Simulation summary

AlW3 [No. 63] | r2SCAN | mean atomic volume: 15.6 Å³/atom